compound; system; functional; remark; result
amorphous SiOCN with 11 at.% H (Si40O40N18C10H14 model); reaction Si-N + HCl → Si-Cl + H-N of one molecule with one Si-N bond, one site picked for a low product, d(Si–N) = 1.75 Å, CN(attacked Si) = 2 O + 2 N, CN(leaving N) = 3 Si, ∠Si–N–Si = 125° and 126° to this bond; r²SCAN+rVV10; the glass is a bond-switching model; "zero-point energy correction to the pre-reaction complex energy (relative to the free gas and the empty glass) 0.04 eV; ZPE correction to the reaction energy (from the gas-phase molecule and pristine glass) 0.16 eV"
amorphous Si2N2O; reaction Si-N + H2O → Si-OH + H-N of one molecule with one Si-N bond, at one 1.75 Å bond picked as typical, with the attacked Si bonded to 4 N, and the leaving N to 3 Si at angles of 109° and 121° to the bond; r²SCAN+rVV10; a learned potential made the glass; zero-point energy correction to the pre-reaction complex energy (relative to the free gas and the empty glass) 0.11 eV
TiO2 glass; reaction Ti-O + H2O → Ti-OH + H-O of one molecule with one Ti-O bond, scission of a representative 1.77 Å bond, with 6 O around the attacked titanium and 2 Ti subtending 155° at the leaving oxygen; r²SCAN+rVV10; "a learned potential made the glass; other bonds change too"; zero-point energy correction to the pre-reaction complex energy (relative to the free gas and the empty glass) 0.14 eV
Si32C16O48H32 model of organosilicate glass (SiCOH) in which one bridge in four is CH2; reaction Si-O + HCl → Si-Cl + H-O of one molecule with one Si-O bond, a single typical 1.62 Å bond between the attacked Si (bound to 3 O, 1 C) and the leaving O (bound to 2 Si, bond angle 142°); r²SCAN+rVV10; the glass is a bond-switching model; zero-point energy correction to the pre-reaction complex energy (relative to the free gas and the empty glass) 0.06 eV
BPSG oxide with atomic ratios B/Si = 3/14 and P/Si = 2/14 (simulation cell Si28B6P4O75); reaction B-O + H2 → B-H + H-O of one molecule with one B-O bond, at one 1.36 Å bond selected for low product energy, attacked B coordinated by 3 O, leaving O by 1 B and 1 Si, B–O–Si angle 149°; r²SCAN+rVV10; the glass is a bond-switching model; "zero-point energy correction to the pre-reaction complex energy (relative to the free gas and the empty glass) 0.07 eV; zero-point energy (ZPE) contribution to the transition state energy, referenced to the isolated molecule and the empty glass 0.14 eV"
phosphosilicate glass with one P to eight Si (modelled as Si32P4O74); reaction Si-O + HCl → Si-Cl + H-O of one molecule with one Si-O bond, at one 1.63 Å bond picked for a low transition state, with the attacked Si bonded to 4 O, and the leaving O to 2 Si at an angle of 137° to the bond; r²SCAN+rVV10; the glass is a bond-switching model; "zero-point energy correction to the pre-reaction complex energy (relative to the free gas and the empty glass) 0.05 eV; ZPE correction to the reaction energy (from the gas-phase molecule and pristine glass) 0.13 eV"
hydrogenated a-SiCN containing 39 atom % H (Si36N22C28H54 supercell); reaction Si-H + H2 → Si-H + H2 of one molecule with one Si-H bond, for a single site chosen for its low-energy product, bond length 1.46 Å, the Si under attack bound to 1 H and 3 N and the departing H to 1 Si; r²SCAN+rVV10; the glass is a bond-switching model; zero-point energy correction to the pre-reaction complex energy (relative to the free gas and the empty glass) 0.07 eV
AlN glass; reaction Al-N + NH3 → Al-NH2 + H-N of one molecule with one Al-N bond, at one representative 1.9 Å Al–N bond, attacked Al coordinated by 4 N, leaving N by 4 Al at 112°, 116° and 121° to that bond; r²SCAN+rVV10; "a learned potential made the glass; other bonds change too"; zero-point energy correction to the pre-reaction complex energy (relative to the free gas and the empty glass) 0.14 eV
x = 1.75 composition of a-SiOₓ modeled by Si40O70; reaction Si-O + H2O → Si-OH + H-O of one molecule with one Si-O bond, for cleavage of one 1.63 Å bond selected for a low transition-state energy, where the attacked Si has 4 O neighbors and the departing O has 2 Si neighbors, with an Si–O–Si angle of 137°; r²SCAN+rVV10; the glass is a bond-switching model; "zero-point energy correction to the pre-reaction complex energy (relative to the free gas and the empty glass) 0.07 eV; zero-point energy (ZPE) contribution to the transition state energy, referenced to the isolated molecule and the empty glass -0.01 eV; ZPE correction to the reaction energy (from the gas-phase molecule and pristine glass) 0.09 eV"
amorphous carbon-doped silicon oxide (SiCOH) with a methyl/Si molar ratio of two thirds (represented by Si27C18O45H54); reaction Si-CH3 + HCl → Si-Cl + CH4 of one molecule with one Si-CH3 bond, scission of one 1.84 Å bond chosen for its low-lying transition state, with 3 O and 1 C around the attacked silicon and 3 H and 1 Si around the leaving carbon, whose other bonds lie 109°, 112° and 112° from it; r²SCAN+rVV10; the glass is a bond-switching model; "zero-point energy correction to the pre-reaction complex energy (relative to the free gas and the empty glass) 0.06 eV; zero-point energy (ZPE) contribution to the transition state energy, referenced to the isolated molecule and the empty glass 0.07 eV; ZPVE correction to the reaction energy (free molecule and guest-free glass as reactants, by-product released to the gas phase) 0.08 eV"
ZrO2 glass; reaction Zr-O + HCl → Zr-Cl + H-O of one molecule with one Zr-O bond, for cleavage of one 2 Å bond selected for a low transition-state energy, where the attacked Zr has 6 O neighbors and the departing O has 2 Zr neighbors, with an Zr–O–Zr angle of 146°; r²SCAN+rVV10; "a learned potential made the glass; other bonds change too"; zero-point energy correction to the pre-reaction complex energy (relative to the free gas and the empty glass) 0.09 eV
Si4O5N2 glass; reaction Si-N + NH3 → Si-NH2 + H-N of one molecule with one Si-N bond, cleavage of one typical 1.71 Å bond between the attacked Si (bonded to 1 O, 3 N) and N (bonded to 3 Si, at 113° and 119° to the cleaved bond); r²SCAN+rVV10; "a learned potential made the glass; other bonds change too"; zero-point energy correction to the pre-reaction complex energy (relative to the free gas and the empty glass) 0.15 eV
fluorosilicate glass (SiOF) with 7% F (modelled as Si36F8O68); reaction Si-F + HF → Si-F + HF of one molecule with one Si-F bond, at one 1.58 Å bond picked as typical, with the attacked Si bonded to F at 1.58, O at 1.60, O at 1.60 and O at 1.61 Å, and the leaving F to 1 Si; r²SCAN+rVV10; the glass is a bond-switching model; "zero-point energy correction to the pre-reaction complex energy (relative to the free gas and the empty glass) 0.07 eV; zero-point energy (ZPE) contribution to the transition state energy, referenced to the isolated molecule and the empty glass 0.00 eV"
HfSiO4 glass; reaction Si-O + H2O → Si-OH + H-O of one molecule with one Si-O bond, scission of a representative 1.62 Å bond, with 4 O around the attacked silicon and 2 Si subtending 140° at the leaving oxygen; r²SCAN+rVV10; "a learned potential made the glass; other bonds change too"; "zero-point energy correction to the pre-reaction complex energy (relative to the free gas and the empty glass) 0.12 eV; ZPE correction to the reaction energy (from the gas-phase molecule and pristine glass) 0.12 eV"
amorphous silicon oxycarbide with 9% C and no H (modelled as Si42C10O64); reaction Si-O + HF → Si-F + H-O of one molecule with one Si-O bond, at one 1.67 Å bond picked for a low transition state, with the attacked Si bonded to 4 O, and the leaving O to 2 Si at an angle of 133° to the bond; r²SCAN+rVV10; the glass is a bond-switching model; "zero-point energy correction to the pre-reaction complex energy (relative to the free gas and the empty glass) 0.07 eV; zero-point energy (ZPE) contribution to the transition state energy, referenced to the isolated molecule and the empty glass 0.01 eV; ZPE correction to the reaction energy (from the gas-phase molecule and pristine glass) 0.12 eV"
hydrogenated amorphous silicon carbonitride (SiCN:H) with 21% H (modelled as Si46N32C26H28); reaction Si-C + NH3 → Si-NH2 + H-C of one molecule with one Si-C bond, at one 1.88 Å bond picked as typical, with the attacked Si bonded to 2 N and 2 C, and the leaving C to 1 H and 3 Si at angles of 109°, 114° and 116° to the bond; r²SCAN+rVV10; "the glass is a bond-switching model; this glass's gap and easiest reactions may be those of defects"; "zero-point energy correction to the pre-reaction complex energy (relative to the free gas and the empty glass) 0.04 eV; zero-point energy (ZPE) contribution to the transition state energy, referenced to the isolated molecule and the empty glass -0.04 eV; ZPE correction to the reaction energy (from the gas-phase molecule and pristine glass) 0.12 eV"